{"formula": "amorphous HfO2 with 6.7 OH per nm²", "case": "reaction O-H* + Hf(NMe2)4 → O-Hf(NMe2)3* + HNMe2 (Hf(NMe2)4 = tetrakis(dimethylamido)hafnium) at a full inhibitor layer of butyl(dimethylamino)dimethylsilane (bound by SiMe2(nBu)(NMe2) + H* → SiC6H15* + C2H7N; 2.5 per nm²), 1.19 nm² cell, gas at 10 Pa", "xc": "transition-state theory on ωB97M-V//r²SCAN+rVV10", "remark": "not checked against measurements; a surface atom is drawn up, over an unknown barrier; an unconfirmed saddle; one patch of a glass that a learned potential made; with estimated vibrations", "log10 of the rate constant of the reaction from the adsorbed state in s⁻¹ (250 °C)": -15.6}
{"formula": "bare copper(111)", "case": "reaction Ta(NtBu)(NMe2)3 → Ta(NtBu)(NMe2)2* + NMe2* (Ta(NtBu)(NMe2)3 = (tert-butylimido)tris(dimethylamido)tantalum) at a full inhibitor layer of butanethiol (bound by BuSH → C4H9S* + ½ H2; 6.1 per nm²), less one molecule per cell,, 1.48 nm² surface unit cell, gas-phase pressure of 10 Pa", "xc": "transition-state theory on rev-vdW-DF2//r²SCAN+rVV10", "remark": "not checked against measurements; a surface atom is drawn up, over an unknown barrier; an inhibitor lifts off the surface, over an unknown barrier; an unconfirmed saddle; includes a rearrangement of the surface; the inhibitors move aside, over an unknown barrier; with estimated vibrations", "log10 of the rate constant of the reaction from the adsorbed state in s⁻¹ (250 °C)": -10.4}
{"formula": "dehydrated amorphous SiO2 with 1.4 free OH groups per nm² and strained, exposed Si atoms", "case": "reaction O-H* + Hf(MeCp)2Me(OMe) → O-Hf(MeCp)2(OMe)* + CH4 (Hf(MeCp)2Me(OMe) = methoxo(methyl)bis(methylcyclopentadienyl)hafnium), 1.45 nm² surface unit cell, gas-phase pressure of 10 Pa", "xc": "transition-state theory on optB88-vdW//r²SCAN+rVV10", "remark": "r2SCAN+rVV10 missed its lab check on sticking probabilities; one patch of a glass that a learned potential made; the slab has a lower form; with estimated vibrations", "log10 of the rate constant of the reaction from the adsorbed state in s⁻¹ (250 °C)": -2.6}
{"formula": "bare TiN(100)", "case": "reaction RuO4 → RuO3* + O* at a full inhibitor layer of 1-hexyne (bound by BuCCH → C6H9* + ½ H2; 5.6 per nm²), less one molecule per cell,, 1.78 nm² cell, gas at 10 Pa", "xc": "transition-state theory on optB88-vdW//r²SCAN+rVV10", "remark": "not checked against measurements; a surface atom is drawn up, over an unknown barrier; from a constrained structure, not a true saddle; its electronic state is in doubt; the adsorbed precursor is ionized, so this holds only at about one per cell; the inhibitors move aside, over an unknown barrier; the top may be a constrained point on the way into the layer; the top of the way in, as none of the reaction's own was located; with estimated vibrations", "log10 of the rate constant of the reaction from the adsorbed state in s⁻¹ (250 °C)": 8.4}
{"formula": "bare W(110)", "case": "reaction Hf(MeCp)2Me2 → Hf(MeCp)Me2* + MeCp* (Hf(MeCp)2Me2 = dimethylbis(methylcyclopentadienyl)hafnium) at a full inhibitor layer of aniline (bound by aniline → C6H6N* + ½ H2; 2.7 per nm²), 1.48 nm² cell, gas at 10 Pa", "xc": "transition-state theory on optB88-vdW//r²SCAN+rVV10", "remark": "not checked against measurements; from a constrained structure, not a true saddle; the inhibitors move aside, over an unknown barrier; with estimated vibrations", "log10 of the rate constant of the reaction from the adsorbed state in s⁻¹ (250 °C)": -45.0}
{"formula": "OH-terminated amorphous Al2O3 (7.2 OH nm⁻²)", "case": "reaction Ru(cymene)(chd) → Ru(cymene)* + chd (Ru(cymene)(chd) = (1,3-cyclohexadiene)(p-cymene)ruthenium), 1.11 nm² surface unit cell, gas-phase pressure of 10 Pa", "xc": "transition-state theory on optB88-vdW//r²SCAN+rVV10", "remark": "r2SCAN+rVV10 missed its lab check on sticking probabilities; a lower path may exist; crowded by its periodic images; includes a surface proton's move; one patch of a glass that a learned potential made; the products lie above the transition state; the saddle may be that of another motion; the slab has a lower form", "log10 of the rate constant of the reaction from the adsorbed state in s⁻¹ (250 °C)": -0.6}
{"formula": "amorphous MoO3 with an OH density of 4.1 nm⁻², as a model of native Mo oxide", "case": "reaction Ru(EtCp)(NC4H4) → C11H12NRu* + H* (by C-H scission; Ru(EtCp)(NC4H4) = (ethylcyclopentadienyl)(pyrrolyl)ruthenium), 1.46 nm² surface unit cell, gas-phase pressure of 10 Pa", "xc": "transition-state theory on optB88-vdW//r²SCAN+rVV10", "remark": "r2SCAN+rVV10 missed its lab check on sticking probabilities; an upper limit; from a constrained structure, not a true saddle; its electronic state is in doubt; one patch of a glass that a learned potential made; with estimated vibrations", "log10 of the rate constant of the reaction from the adsorbed state in s⁻¹ (250 °C)": -11.8}
{"formula": "bare ruthenium(0001)", "case": "reaction [C4H9Si]H* + Hf(NMe2)4 → [C4H9Si]Hf(NMe2)3* + HNMe2 (Hf(NMe2)4 = tetrakis(dimethylamido)hafnium) at a full inhibitor layer of butylsilane (bound by SiH3(nBu) → SiC4H10* + H2; 6.3 per nm²), 1.57 nm² surface unit cell, gas-phase pressure of 10 Pa", "xc": "transition-state theory on rev-vdW-DF2//r²SCAN+rVV10", "remark": "not checked against measurements; from a constrained structure, not a true saddle; the reference layer relaxed to a lower form; with estimated vibrations", "log10 of the rate constant of the reaction from the adsorbed state in s⁻¹ (250 °C)": -101.5}